First-principles data

r²SCAN run on MgPbHg2S4 in I-42m finished: lowest ω_opt(Γ) (< 0 if imaginary) = 14.80 1/cm
MS-PBEl run on tetragonal Ir₃Si in #140 finished: near-Fermi-level density of states (DOS, window half-width ≈ 0.2 eV) = 0.535 states/eV per atom
r²SCAN run on Hg4S3Te in R3m finished: mass density = 7.538 g cm⁻³, mean nearest-neighbour (NN) spacing = 2.593 Å, unit-cell edge length a = 4.300 Å, cell length c = 42.35 Å, mean Hg-site bond distance (CN = 4) = 2.643 Å
SevenNet-l3i5 (machine-learned potential) run on SrLaPd2Sb2 in P-3m1 (remark: without LO-TO splitting) finished: highest optical phonon frequency at Γ = 161 1/cm
HSE run on tetragonal BiAgMg in #129 finished: bulk modulus K = 52 GPa
GGA-PBEsol run on Ca3Ag2Al in P4/mmm finished: volume = 24 Å³ per atom
LDA run on tetragonal Al₄RhBaSi₂ in #123 finished: near-Fermi-level density of states (DOS, window half-width ≈ 0.2 eV) = 0.248 states/eV per atom
SevenNet-0 (machine-learned potential) run on Sc3O in R-3c finished: G_VRH = 21.40 GPa, Hill-averaged Young's modulus = 60.32 GPa, elastic stiffness constant C11 = 139.3 GPa, elastic stiffness constant C12 = 97.27 GPa, elastic stiffness constant C13 = 89.18 GPa, elastic stiffness constant C33 = 165.3 GPa
MACE-MPA-0 (machine-learned potential) run on monoclinic SnGa₄O₈ in #12 finished: lowest ω_opt(Γ) (< 0 if imaginary) = 95.29 1/cm
SG4 run on LuTaN2O in Ima2 finished: volume = 12 Å³ per atom
r²SCAN+SOC run on cubic AgSc₅S₈ in #216 finished: calculated energy gap = 1.7 eV
DD-r²SCANH run on monoclinic AlB₂N₃ in #8 finished: calculated minimum direct band gap = 5.394 eV
r²SCAN run on monoclinic BiLu₂AsO₈ in #5, lattice fixed to that of Lu₂BiSbO₈ finished: εs = 16
r²SCAN run on Zr2Ti2PbSb in I4mm finished: volume = 21 Å³ per atom
rSCAN run on rhombohedral Sn₃TiS₇Se in #160 (remark: doubtful: it includes the strain energy of another functional's geometry) finished: E_form = -0.7 eV per atom
PET-MAD-S 1.6 (machine-learned potential) run on orthorhombic NbScO₄ in #36, +0.8% equibiaxial strain in (001) finished: volume = 13 Å³ per atom